First-principles data

Calculations on Pm3̄m TiRe (110) deposited on Fm3̄m MgO (100) with r2SCAN+rVV10 yield a shortest distance across of 1.99 Å and an interface dipole of 2.23 eV.
With r2SCAN+rVV10, we obtain for Cmcm YGe₃ (010) deposited on Fm3̄m MgO (100), fit 2 a shortest distance across of 2.49 Å and an interface dipole of 1.54 eV.
With r2SCAN+rVV10, we obtain for R3m Ga₃PO₇ (112̄0) deposited on Cmcm CaPtO₃ (001) a shortest distance across of 1.78 Å.
With r2SCAN+rVV10, we obtain for P6̄m2 ZrTe (101̄1) deposited on Pn3̄m Cu₂O (110) a shortest distance across of 1.93 Å and an interface dipole of -1.34 eV.
Calculations on Fm3̄m NiSi₂ (110) deposited on F4̄3m ZnS (110) with r2SCAN+rVV10 yield a shortest distance across of 2.27 Å and an interface dipole of 0.108 eV.
Calculations on P42/mnm TaO2(100) on Fm-3m MgO(100) with r2SCAN+rVV10 yield a shortest distance across of 1.97 Å and an interface dipole of 1.45 eV.
Calculations on P6̄m2 NbN (101̄0) deposited on Fm3̄m Li₂Se (110) with r2SCAN+rVV10 yield a shortest distance across of 2.11 Å and an interface dipole of 0.733 eV.
With r2SCAN+rVV10, we obtain for Fm3̄m ErAs (100) deposited on F4̄3m ZnS (110) a shortest distance across of 2.57 Å and an interface dipole of -0.790 eV.
With r2SCAN+rVV10, we obtain for P4/mmm TiAl (110) deposited on P4₂/mnm MgSb₂O₆ (101), fit 3 a shortest distance across of 1.78 Å and an interface dipole of -0.995 eV.
With r2SCAN+rVV10, we obtain for Fm-3m Ni(110) on F-43m AlSb(110) a shortest distance across of 2.41 Å and an interface dipole of -0.175 eV.
Calculations on Im3̄m Mo (111) deposited on P6₃/mmc BN (0001) with r2SCAN+rVV10 yield a shortest distance across of 2.59 Å and an interface dipole of 1.57 eV.
With r2SCAN+rVV10, we obtain for Im3̄m Ta (110) deposited on 4H SiC (101̄0) a shortest distance across of 2.08 Å and an interface dipole of 0.130 eV.
Calculations on Fm-3m VN(100) on P4mm BaTiO3(100) with r2SCAN+rVV10 yield a shortest distance across of 2.01 Å and an interface dipole of -0.488 eV.
Calculations on I4/mcm CuAl2(110) on P63mc AlN(11-20), fit 2 with r2SCAN+rVV10 yield a shortest distance across of 1.86 Å and an interface dipole of 1.14 eV.
Calculations on P6₃/mmc BN (0001) deposited on F4̄3m BAs (111)B with r2SCAN+rVV10 yield a shortest distance across of 3.52 Å.
Calculations on I4/mmm TiAl₃ (112) deposited on F4̄3m BN (110) with r2SCAN+rVV10 yield a shortest distance across of 1.95 Å and an interface dipole of -0.771 eV.
With r2SCAN+rVV10, we obtain for I4/mmm ZrH₂ (101) deposited on R3̄c InF₃ (0001), fit 2 a shortest distance across of 2.16 Å and an interface dipole of -1.13 eV.
With r2SCAN+rVV10, we obtain for I4₁md NbAs (001) deposited on Ia3̄ In₂O₃ (100) a shortest distance across of 1.86 Å.
Calculations on P63/mmc Nb2GaC(0001) on P63/mmc BN(0001) with r2SCAN+rVV10 yield a shortest distance across of 2.25 Å and an interface dipole of 1.67 eV.
With r2SCAN+rVV10, we obtain for P6₃/mmc Ti (0001) deposited on R3̄m B₆P (011̄2), fit 2 a shortest distance across of 2.27 Å and an interface dipole of -0.0131 eV.
Calculations on P6/mmm ScB₂ (101̄1) deposited on I4̄2d CuBSe₂ (101) with r2SCAN+rVV10 yield a shortest distance across of 1.99 Å and an interface dipole of -0.626 eV.
Calculations on Fm3̄m LuS (100) deposited on Pnma SrSnO₃ (101), fit 2 with r2SCAN+rVV10 yield a shortest distance across of 2.01 Å and an interface dipole of -0.548 eV.
Calculations on Im-3m Cr(100) on P63/m Si3N4(10-10) with r2SCAN+rVV10 yield a shortest distance across of 2.03 Å and an interface dipole of -1.95 eV.
Calculations on Pnma Nb₂C (100) deposited on P3̄1m Li₂ZrF₆ (101̄0) with r2SCAN+rVV10 yield a shortest distance across of 2.14 Å and an interface dipole of 0.622 eV.
With r2SCAN+rVV10, we obtain for R-3c Ni3C(10-14) on Fm-3m Li3Sb(100), fit 3 a shortest distance across of 1.99 Å and an interface dipole of 2.57 eV.
Calculations on Cmcm CaTi2O4(010) on P63/mmc K3Sb(0001) with r2SCAN+rVV10 yield a shortest distance across of 2.60 Å and an interface dipole of 2.01 eV.
Calculations on Fm3̄m Rh₂P (110) deposited on F4̄3m ZnS (110) with r2SCAN+rVV10 yield a shortest distance across of 2.35 Å and an interface dipole of 0.216 eV.
Calculations on Pnma Ru₄Si₃ (001) deposited on Fm3̄m ThO₂ (111) with r2SCAN+rVV10 yield a shortest distance across of 1.79 Å and an interface dipole of 1.61 eV.
Calculations on P6₃/mmc Hf (101̄0) deposited on F4̄3m BN (110) with r2SCAN+rVV10 yield a shortest distance across of 2.10 Å and an interface dipole of -1.10 eV.
With r2SCAN+rVV10, we obtain for I4/mcm Mo₂B (001) deposited on F4̄3m GaP (110), fit 2 a shortest distance across of 2.36 Å and an interface dipole of 0.120 eV.
Calculations on Pnnm Pd2B(101) on P63mc AlN(11-20) with r2SCAN+rVV10 yield a shortest distance across of 2.16 Å and an interface dipole of 0.603 eV.
Calculations on Cmc2₁ SrBi₂Ta₂O₉ (100) deposited on Fd3̄m C (100) with r2SCAN+rVV10 yield a shortest distance across of 1.23 Å.